LAK on r²SCAN geometries gives an In atom (neighbours O at 2.03, 2.08, 2.09 and 2.20 Å; nearest metal Zn at 3.10 Å; 2.44 Å from the defect) at an O vacancy (charge +2; the missing O was bonded to 1 In, 1 Ga and 1 Zn; nearest metals Zn at 2.3 Å, In at 2.4 Å, Ga at 2.6 Å, In at 3.0 Å and In at 3.2 Å) in amorphous In-Ga-Zn-O (In:Ga:Zn = 2:3:1) (remark: such values missed their lab check, which had only other elements; a learned potential made the glass; includes a lasting rearrangement of the glass) a quadrupole coupling constant C_Q of ¹¹⁵In of 654 MHz and a quadrupolar asymmetry parameter ηQ of 0.28. LAK on r²SCAN geometries predicts that an In atom (bonded to 6 O at 2.13 to 2.46 Å) in a-InGaO (In:Ga = 2:1) (defect-free, quenched sample 7) (remark: such values missed their lab check, which had only other elements; a learned potential made the glass) has a quadrupole coupling constant C_Q of ¹¹⁵In of 174 MHz. LAK on r²SCAN geometries gives an In atom (bonded to 5 O; 3.41 Å from the defect) at an O vacancy with one H 2.8 Å away (charge -1; as H on metal; the missing O was bonded to 1 In, 1 Ga and 2 Zn; the metals nearest to the vacant site are Ga at 1.5 Å, In at 1.8 Å, Zn at 2.7 Å, Zn at 2.9 Å and Zn at 3.0 Å) in amorphous In-Ga-Zn-O (In:Ga:Zn = 3:1:2) (remark: such values missed their lab check, which had only other elements; a learned potential made the glass; it may ionize in a larger cell; metals trap two of the electrons, and in HSE06 such forms are almost never as stable as charge +1; the sign means little, as η is near 1) a quadrupole coupling constant C_Q of ¹¹⁵In of -143 MHz. HSE06 on r²SCAN geometries predicts that an In atom (neighbours O at 2.06, 2.13, 2.13, 2.14 and 2.19 Å; nearest metal In at 3.13 Å; 2.26 Å from the defect) at an O vacancy (charge +2; the missing O was bonded to 2 In and 1 Ga; nearest metals Ga at 2.1 Å, In at 2.2 Å, In at 2.3 Å, In at 3.2 Å and Zn at 3.3 Å) in amorphous In-Ga-Zn-O (In:Ga:Zn = 3:1:1) (remark: such values missed their lab check, which had only other elements; a learned potential made the glass; includes a lasting rearrangement of the glass) has a quadrupole coupling constant C_Q of ¹¹⁵In of 318 MHz and a quadrupolar asymmetry parameter ηQ of 0.55. r²SCAN predicts that an In atom (neighbours O at 2.03, 2.10, 2.10, 2.29 and 2.36 Å; nearest metal Zn at 3.08 Å; 2.25 Å from the defect) at an O vacancy (charge +2; the missing O was bonded to 1 In and 1 Ga; nearest metals In at 2.3 Å, Zn at 2.9 Å, Ga at 3.1 Å, In at 3.2 Å and In at 3.3 Å) in amorphous InGaZnO4 (cooled at 3 K/ps) (remark: such values missed their lab check, which had only other elements; a learned potential made the glass; includes a lasting rearrangement of the glass) has a quadrupole coupling constant C_Q of ¹¹⁵In of -345 MHz and a quadrupolar asymmetry parameter ηQ of 0.55. LAK on r²SCAN geometries predicts that an In atom (with a share of the trapped electrons; neighbours O at 2.05, 2.12 and 2.35 Å; nearest metal In at 2.77 Å; 2.67 Å from the defect) at interstitial H (charge -1; as a hydroxyl; nearest metals Zn at 2.4 Å, Zn at 2.5 Å, In at 2.7 Å, In at 2.8 Å and In at 3.0 Å) in a-InZnO (In:Zn = 2:1) (remark: such values missed their lab check, which had only other elements; a learned potential made the glass; metals trap two of the electrons, and in HSE06 such forms are almost never as stable as charge +1; includes a lasting rearrangement of the glass) has a quadrupole coupling constant C_Q of ¹¹⁵In of -451 MHz and a quadrupolar asymmetry parameter ηQ of 0.72. LAK on r²SCAN geometries gives an In atom (bonded to 6 O; 3.48 Å from the defect) at an O vacancy holding one H (charge +1; as H on metal; the missing O was bonded to 2 Ga and 1 Zn; nearest metals Ga at 1.8 Å, Zn at 1.9 Å, Ga at 2.8 Å, Ga at 3.2 Å and In at 3.5 Å) in amorphous In-Ga-Zn oxide (In:Ga:Zn = 10:1:1) (remark: such values missed their lab check, which had only other elements; a learned potential made the glass) a quadrupole coupling constant C_Q of ¹¹⁵In of -276 MHz. HSE06 on r²SCAN geometries gives an In atom (bonded to 5 O; to 6 O without the defect; 2.60 Å from the defect) at an O vacancy (charge +2; the missing O was bonded to 1 In, 1 Ga and 1 Zn; nearest metals Ga at 2.4 Å, Zn at 2.6 Å, In at 2.6 Å, Ga at 2.8 Å and Ga at 2.9 Å) in amorphous In-Ga-Zn-O (In:Ga:Zn = 1:4:1) (remark: such values missed their lab check, which had only other elements; a learned potential made the glass; the sign means little, as η is near 1) a quadrupole coupling constant C_Q of ¹¹⁵In of -204 MHz.